First-principles data

cadmium stannate (Cd2SnO4) in Pbam, no. 55, (010) facet, 5.0 Å slab by SevenNet-0 (machine-learned potential) → surface formation energy 0.7 J/m²
PdPtGe2 in Pmn2_1, no. 31, (100) facet, 3.6 Å slab by PET-OMAD-S (machine-learned potential) → surface formation energy 1.0 J/m²
Nb2C in P-3m1, (11-20) surface, 7.8 Å film by DFT-PBE → surface formation energy 3.0 J/m²
manganese distannide (MnSn2) in I4/mcm, no. 140, (101) facet, 6.2 Å slab by DFT (LDA) (remark: doubtful: it includes the strain energy of another functional's geometry) → surface formation energy 1.1 J/m²
4H-copper in P6_3/mmc, no. 194, (0001) facet, 14.5 Å slab by LDA (VWN) (remark: doubtful: it includes the strain energy of another functional's geometry) → surface formation energy 1.8 J/m²; vs experiment: Cu (Fm-3m): mean surface energy = 1.78 J/m²
In2Ga2AlAs5 in R3m, no. 160, (11-20) facet, 8.3 Å slab by AM05 (remark: doubtful: it includes the strain energy of another functional's geometry) → surface formation energy 0.6 J/m²
AgCu2Al3 in P2/m, (110) surface, 7.1 Å film by PET-OMAD-S (machine-learned potential) → surface formation energy 1.0 J/m²
hcp iridium, (0001) facet, 15.6 Å slab by vdW-DF-C09 (remark: doubtful: it includes the strain energy of another functional's geometry) → surface formation energy 3.1 J/m²
Pb2SSe in Pmn2_1, no. 31, (100) facet, 8.6 Å slab by rSCAN (remark: doubtful: it includes the strain energy of another functional's geometry) → surface formation energy 0.3 J/m²
rock-salt indium nitride in Fm-3m, no. 225, (001) facet, 20.9 Å slab by DFT-PBEsol → surface formation energy 0.9 J/m²
t-hafnia, (100) facet, 5.4 Å slab by DFT-PBE → surface formation energy 1.7 J/m²
ThCr2Si2-type SrCo2P2 in I4/mmm, no. 139, (101) facet, 7.1 Å slab by SevenNet-0 (machine-learned potential) → surface formation energy 0.8 J/m²